Within ωB97M-V//ωB97X-D3(BJ), gaseous SH(OMe) (name: hydrido(methoxo)sulfur) is found to have a S 3p contribution to the orbital from which the electron is removed in vertical ionisation of 84 %, an O 2p contribution to the orbital from which the electron is removed in vertical ionisation of 11 % and an RMS radius of the vertically ionized orbital of 1.4 Å. Within harmonic transition-state theory on RPBE//rev-vdW-DF2, the reaction SiHN(CH3)2* → SiN(CH3)2* + H* on Si-terminated ZrSi2(021) (axes c < a < b) is found to have a log10 of the forward rate constant in s⁻¹ at 200 °C of 11.5, a log10 of the forward rate constant in s⁻¹ at 300 °C of 11.9, a log10 of the forward rate constant in s⁻¹ at 400 °C of 12.2 and a log10 of the backward rate constant in site⁻¹ s⁻¹ at 300 °C and unit coverages of 5.4. N_O in low-density a-InGaZnO4 (5.53 g/cm³) (at an O site originally bonded to Ga at 1.88 Å, Zn at 1.96 Å, Zn at 2.03 Å, Zn at 2.12 Å) was studied in DD-PBE0 (remark: a learned potential made the glass; not checked against measurements, and a related check on crystals missed; one site in one model; includes a lasting rearrangement of the glass), where its (+/-) CTL below the CBM equals 1.19 eV and its (+/-) CTL above the VBM equals 2.27 eV. Within ωB97M-V//ωB97X-D3(BJ), gaseous HfCl(NH3) (name: amminechlorohafnium) (remark: not checked against measurements; spin-contaminated) is found to have a vertical ionization energy of 5.87 eV and an ionization energy (adiabatic) of 5.80 eV. Within B3LYP-D4/C-PCM, the aqueous cleavage of the Ga-P bond of Ga(OH)2(H2O)-PH2 (a cluster model of GaP) by acetic acid (3 further explicit waters, etchant at 1 mol/L, a path on which the metal first binds the new group) (remark: this method missed its lab check; the metal has fewer neighbors than in many solids, so may react far more easily than its film; the metal may hold too few waters; ωB97M-V's barriers on metals are below measured ones) is found to have a Gibbs free energy increase at 25 °C between the two points that define the ωB97M-V barrier of 60.2 kJ/mol. Within PBE0-D3(BJ) on r2SCAN+rVV10 geometries, the reaction Zr-O + H2O → Zr-OH + H-O of one molecule with one Zr-O bond in Zr2Al2O7 (amorphous) (at one 2.06 Å bond picked as typical, with the attacked Zr bonded to 8 O, and the leaving O to 3 Zr at angles of 111° and 121° to the bond) (remark: a learned potential made the glass) is found to have a theoretical E_LUMO − E_HOMO at Γ for the starting cell without the molecule of 5.81 eV and a theoretical zone-centre energy gap of the cell before the neighbouring molecule reacts of 5.75 eV. Within DD-PBE0, diffusion of the interstitial H along the Σ7 (321)[-111] symmetric tilt grain boundary in diamond-cubic Si (charge +1) (remark: not checked against measurements; no finite-size charge correction) is found to have a migration activation energy Ea,m parallel to [-111] of 0.90 eV, a migration activation energy Ea,m parallel to [1-45] of 0.94 eV and a minimum migration barrier over directions, relative to the bulk value of 0.44 eV. Within transition-state theory on r2SCAN+rVV10, the reaction Ru(tmm)(CO)3 → Ru(tmm)(CO)2* + CO* (Ru(tmm)(CO)3 = tricarbonyl(trimethylenemethane)ruthenium) at a full inhibitor layer of bis(dimethylamino)dimethylsilane (bound by SiMe2(NMe2)2 → SiC6H17N2* + ½ H2; 2.0 per nm²) on bare Mo(110) (1.54 nm² cell, gas at 10 Pa) (remark: not checked against measurements; from a constrained structure, not a true saddle; the inhibitors move aside, over an unknown barrier; the rate leaves out the wait in a deeper state, so may be far too fast; the top may be a constrained point on the way into the layer; with estimated vibrations) is found to have a common logarithm of the net per-site reaction rate in s⁻¹ at 150 °C, competition from other reactions ignored of 1.7, a common logarithm of the net per-site reaction rate in s⁻¹ at 250 °C, competition from other reactions ignored of 0.8 and a common logarithm of the net per-site reaction rate in s⁻¹ at 350 °C, competition from other reactions ignored of 0.3.